DFT results

We ran HSE06 (partly with r2SCAN force constants) + T-matrix on the point defect B_Ga in wurtzite GaN (electrically neutral) (remark: not checked against measurements; from a small supercell, whose images affect the defect strongly) and found that its f_res,min from the phonon scattering phase shifts, sharp or broad resonance is 7.7 THz. When the point defect Au_C in 4H-SiC (4H polytype, +1 charge state at the carbon h site) is calculated with r2SCAN + T-matrix (remark: not checked against measurements; the defect's scattering is probably a little low; a charged defect's resonance can depend on the cell's size), the f_res,min from the phonon scattering phase shifts, sharp or broad resonance is 1.4 THz. We ran PBEsol (partly with r2SCAN force constants) + T-matrix on Mg on Si's site in beta-Si3N4 in P63/m (charge -2) (remark: not checked against measurements; the defect's scattering is probably a little low; a charged defect's resonance can depend on the cell's size; this method makes the pure crystal's conductivity far too high) and found that its f_res,min from the phonon scattering phase shifts, sharp or broad resonance is 6.0 THz. We ran PBEsol (partly with r2SCAN force constants) + T-matrix on the point defect In_Al in α-Al2O3 (electrically neutral) (remark: not checked against measurements) and found that its f_res,min from the phonon scattering phase shifts, sharp or broad resonance is 4.1 THz. When the point defect Na_Ga in zinc-blende GaSb in #216 (relaxed off-site Na, interstitial–vacancy-like configuration, defect charge -2) is calculated with r2SCAN + T-matrix (remark: not checked against measurements; the defect's scattering is probably a little low; a charged defect's resonance can depend on the cell's size), the f_res,min from the phonon scattering phase shifts, sharp or broad resonance is 1.4 THz. We ran r2SCAN + T-matrix on the point defect Ni_In in c-In2O3 (In site with S6 symmetry, charge state +1) (remark: not checked against measurements; the defect's scattering is probably a little low; a charged defect's resonance can depend on the cell's size; the change in the bonds probably reaches beyond the atoms calculated) and found that its f_res,min from the phonon scattering phase shifts, sharp or broad resonance is 4.7 THz.